DFT results

Compound, Space group, Case, Method, Remark, Result
the gas-phase reaction W(PF3)3 → W(PF3)2 + PF3, -, -, a collision-limit estimate on ωB97M-V//PBE0-D3(BJ), not checked against measurements, "upper-bound log10 k(p→∞) at 200 °C, with k in s⁻¹ -7.6; upper-bound log10 k(p→∞) at 300 °C, with k in s⁻¹ -2.5; upper-bound log10 k(p→∞) at 400 °C, with k in s⁻¹ 1.0"
HexSH adsorbed on bare Mo(110), -, "coverage 0.89 per nm², intact", r2SCAN+rVV10, "at best metastable, as a reacted form is lower in r2SCAN+rVV10", "min. d(S–Mo), adsorbate S to surface Mo 2.43 Å; largest change in S-C bond length on adsorption 0.025 Å; largest change in S-H bond length on adsorption 0.021 Å; largest change in C-H bond length on adsorption 0.020 Å"
otherwise H-covered 4H-SiC(0001), -, "reaction C3H8(g) → CH(CH3)2* + H* (dissociative adsorption) at two neighbouring top atoms (bare Si and bare Si), 0.98 nm² cell", ωB97M-V//r2SCAN+rVV10, r2SCAN+rVV10 missed its lab check on barriers; a higher saddle may lie on the way; a spin crossing wasn't calculated, activation barrier from the adsorbed state 0.63 eV; reverse activation energy 3.26 eV; effective energy barrier (largest climb from any state to any later state on the path) 0.63 eV
"missing O atom with N added, near the boundary of amorphous Al2O3 on amorphous InGa3Zn2O8", -, distance from interface 2 into the amorphous Al2O3: 0.4 Å, r2SCAN, one site in one model; includes a wider rearrangement of the stack; a lower structure may be missing; an unsure charge correction; not checked against measurements, "defect passivation energy, N2 molecule reference, mid-gap Fermi level of amorphous InGa3Zn2O8 (negative = energy released) 1.19 eV; reaction energy for passivating the defect with NH3 and liberating 3/2 H2, Fermi level at the middle of the amorphous InGa3Zn2O8 band gap (exothermic negative) 2.18 eV"
ZrNiAl-type RuScSi, -, r2SCAN-relaxed structure, HSE06, -, G/A (ballistic) across (0001) 0.377 ×10¹⁵ S/m²; G/A (ballistic) across (10-10) 0.0572 ×10¹⁵ S/m²; G/A (ballistic) across (11-20) 0.0565 ×10¹⁵ S/m²; G/A (ballistic) across (10-11) 0.328 ×10¹⁵ S/m²
zinc-blende Si0.5Ge0.5, No. 216, "C–H defect pair (C_{Si}–H_{i}), an ordered alloy, charge 0, spin 1/2, about C3v symmetry, nucleus: Ge with 4 Si at 2.40 to 2.41 Å, 3.92 Å from the atom with the most spin, mean of 6 alike", PBEsol on HSE06 geometries, -, ∫(ρ↑ − ρ↓) dV over the atom's Voronoi cell 0.005 electrons
interstitial Li in amorphous Ta3N5, -, "charge state +1, averaged over cells", RPA on r2SCAN's orbitals, not checked against measurements; a learned potential made the glass; a lower path may be missing; from 1 of 2 cells, ΔEm relative to r2SCAN for migration 10 Å from the lowest site -0.06 eV
gas-phase reaction In(thd)3 → In(thd)2 + thd, -, "thd: 2,2,6,6-tetramethyl-3,5-heptanedionato", ωB97M(2)//PBE0-D3(BJ), not checked against measurements, bond dissociation energy at 298 K (as an enthalpy) 399.4 kJ mol⁻¹
oxidative addition reaction Ru(CO)3 + CH3OH → RuH(CH3O)(CO)3 in the gas phase, -, -, PBE0-D3(BJ)//ωB97X-D3(BJ), the same calculation in ωB97M-V missed its lab check on transition metals' reaction enthalpies, ΔHr(T = 298 K) -113.6 kJ mol⁻¹
H atom elimination from MoO2H upon gas-phase electron capture to leave the MoO2⁻ anion, -, -, PBE0-D3(BJ)//ωB97X-D3(BJ), not checked against measurements, 0 K thermochemical threshold energy 0.86 eV
gas-phase reaction Ru(C2H5)Cp(CO)2 + cyclo[CH2SiH2CH2SiH2] → Ru(CH2SiH2CH2SiH2CH2CH3)Cp(CO)2, -, second reactant: a molecular model of a carbosilane ring of two Si; surface modeled: a low-k organosilicate, ωB97X-D3(BJ), -, "length of the reacting Ru–C bond in the first reactant 2.13 Å; Ru-C Mayer BO (reacting bond, reactant 1) 0.91; Hirshfeld partial charge on the Ru atom of the first reactant 0.33 e; length of the reacting Si–C bond in the second reactant 1.89 Å; Si–C Mayer bond order in the second reactant (reacting bond) 1.03; Hirshfeld charge q(Si) at the reaction centre of the second reactant 0.34 e"
gas-phase reaction SnF2(OH)2 → SnF2(OH) + OH, -, -, CCSD(T)//PBE0-D3(BJ), not checked against measurements, bond dissociation energy at 298 K (as an enthalpy) 370.5 kJ mol⁻¹
the gas-phase dissociative ionization e⁻ + MoO2Cl2 → MoO2Cl⁺ + Cl + 2 e⁻, -, -, r2SCAN-D4//ωB97X-D3(BJ), not checked against measurements, 0 K thermochemical threshold energy 13.61 eV
an isolated pair of neutral Zr and Pd atoms, -, lowest electronic state found, scalar-relativistic r2SCAN, -, splitting between the two lowest-energy electron configurations found (R = 0.35 Å) 0.17 eV; splitting between the two lowest-energy electron configurations found (R = 0.45 Å) 0.40 eV; splitting between the two lowest-energy electron configurations found (R = 0.5 Å) 0.14 eV; splitting between the two lowest-energy electron configurations found (R = 0.6 Å) 0.41 eV; splitting between the two lowest-energy electron configurations found (R = 0.7 Å) 0.26 eV; splitting between the two lowest-energy electron configurations found (R = 0.8 Å) 0.91 eV
second TS in the aqueous Si-O bond-breaking reaction between HF and the Si(OSiH3)F2-OSiH3 cluster model of SiO2, -, "no further explicit waters, etchant at 1 mol/L, associative path; at this point: Si-O breaks", B3LYP-D4/C-PCM, -, interatomic distance r(Si-O) for the bond to the departing group 2.255 Å; imaginary frequency (absolute value) 147 cm⁻¹
cubic BAs, F-43m, "F on As's site, charge +1, 1 unpaired electron, F relaxed off the site, no free-carrier scattering, 1e20 defects/cm³", HSE06 (partly with r2SCAN force constants) + T-matrix and Boltzmann transport, "the same calculation in r2SCAN missed its lab check on dopants that give free carriers; leaves out scattering by the defect's spin or reorientation; from a small supercell, whose images affect the defect strongly", mean phonon-defect scattering rate at 1.5 THz (force-constant perturbation only) 4.1 ns⁻¹; mean phonon-defect scattering rate at 2 THz (force-constant perturbation only) 310 ns⁻¹; mean phonon-defect scattering rate at 3 THz (force-constant perturbation only) 35 ns⁻¹; mean phonon-defect scattering rate at 4 THz (force-constant perturbation only) 120 ns⁻¹; mean phonon-defect scattering rate at 6 THz (force-constant perturbation only) 93 ns⁻¹; mean phonon-defect scattering rate at 8 THz (force-constant perturbation only) 96 ns⁻¹
gas-phase reaction SiH3F → SiH3 + F, -, -, PBE0-D3(BJ), -, d(Si-F) to the leaving ligand in the reactant 1.601 Å; total Wiberg-Mayer bond order to the leaving ligand 0.66; relaxed force constant (1/compliance constant) of the scissile bond 518 N/m; net Bader charge on the leaving group in the reactant -0.86 e; electronic bond dissociation energy without fragment relaxation 612 kJ mol⁻¹
"F-doped amorphous In-Zn-O (one F_O, In:Zn = 1:1)", -, "O site with initial bond lengths O–Zn 1.92, 1.96, 2.04 Å and O–In 2.21 Å, Fermi level at the CBM, chemical potentials from ½F2 and ½O2", HISS, a learned potential made the glass; not checked against measurements; one site in one model; includes a lasting rearrangement of the glass, E_f (q = +1) -1.51 eV
C2H5 on α-cristobalite SiO2(101) with 4.9 single silanols per nm², -, "molecular adsorption, coverage 0.61 nm⁻²", RPBE-D3//r2SCAN+rVV10, the same calculation in r2SCAN+rVV10 missed its lab check, adsorbate binding energy Eb (more negative = stronger binding) -0.36 eV
isolated Mo adatom on 2 ML of pseudomorphic Au on Ru(0001), -, -, r2SCAN+rVV10, the added element's arrangement is assumed, "nearest-neighbour distance to Au at the preferred adsorption site 2.59 Å; adatom z coordinate at its ground-state site, with the clean surface's topmost atom at z = 0 1.97 Å; Bader charge at the preferred adsorption site 0.85 e; adatom local spin magnetic moment, magnitude, by Hirshfeld analysis at the energetically most favorable site 3.71 Bohr magnetons"
(OH + H)/Ge(100)-(2×1) with one pair on every dimer and all pairs oriented alike along the row, -, "band of the bend of OH bonded to Ge (2 modes per cell) at the reacting site after the step O-H* + MoO2Cl2 → O-MoO2Cl* + HCl, supercell cross-section 1.3 nm²", rev-vdW-DF2, the product may have lower forms, intensity-weighted ⟨ν̃_harm⟩ 890 cm⁻¹
excess K atom dissolved in P-doped SiO2 glass with P:Si of 1:8, -, EF − E_VBM = Eg/2, HSE06 on r2SCAN geometries, not checked against measurements; the glass is a bond-switching model, charge state with the lowest formation energy 1 e
gaseous [(InI3)2]⁻, -, "doublet, anion of: indium triiodide dimer", ωB97X-D3(BJ), -, least positive indium partial atomic charge (Hirshfeld) 0.19 e; most positive In net atomic charge by Hirshfeld partitioning 0.30 e; least positive iodine partial atomic charge (Hirshfeld) -0.35 e; most positive I net atomic charge by Hirshfeld partitioning -0.12 e; minimum stockholder (Hirshfeld) spin population at an individual In atom 0.01; maximum Hirshfeld net spin (α − β) at any one indium centre 0.49
Si, No. 227, "ordered alloy with B substituting for 1 of 32 Si atoms, charge-neutral Si31B cell with I-43m symmetry, under [111] uniaxial tensile stress, remaining stresses zero", r2SCAN, -, tensile stress (true) at 15% extension 21.0 GPa; tensile stress (true) at 16.2% extension 21.6 GPa; tensile stress (true) at 16.9% extension 21.7 GPa